DFT results

Within HSE12s, a neutral Zr vacancy (next to 8 Au and 4 Zr) in Zr3Au2In in P4/mmm (24-atom cell) is found to have an electronic density of states near the Fermi level (within about 0.4 eV) of 0.741 states/eV per atom. Within HSE, a (110) slab of monoclinic Ag1 Ca1 Sr1 in C2/m (12.1 Å thin film) is found to have an electronic density of states near the Fermi level (within about 0.2 eV) of 0.649 states/eV per atom. Within sX-LDA, a (11-20) slab of rhombohedral Ba1 F6 Pb1 in R-3 (7.4 Å thin film) is found to have an ionization energy of 11.5 eV. Within PET-OMat-S (machine-learned potential), orthorhombic Ir1 Pd5 in Amm2 is found to have an atomic volume of 15 Å3/atom. Neutral interstitial selenium in rhombohedral P1 Sc1 Se1 Zr1 in R3m (52-site supercell, all Δμ = 0 relative to the elemental phases) was studied in GGA-PBEsol, where its energy of formation equals 2.9 eV. Within SevenNet-0 (machine-learned potential), Co5Al in P-62m is found to have a bulk elastic modulus of 188 GPa. Within HSE, neutral yttrium on the nickel site (site 2 of 4) in monoclinic Ag1 Ni8 Y3 in Cm (36-site supercell, all Δμ = 0 relative to the elemental phases) (remark: doubtful: it includes the strain energy of another functional's geometry) is found to have an energy of formation of 2.2 eV. Within r2SCAN+rVV10, tetragonal Rh5 Ru4 in I4/mmm is found to have an electronic density of states near the Fermi level (within about 0.4 eV) of 0.953 states/eV per atom.